Within ωB97M-V/SMD//B3LYP-D4, the first transition state in the aqueous cleavage of the B-F bond of [B(OH)3-F]⁻ by OH⁻ (3 further explicit waters, etchant at 1 mol/L, dissociative path; at this point: B-F breaks) (remark: continuum solvation is poor at so high a charge) is found to have a Wiberg bond order (WBO) of the boron–fluorine bond to the leaving group of 0.27, an IAO partial charge of the central B of 0.91 e and an IAO partial charge of the leaving fluorine atom of -0.64 e.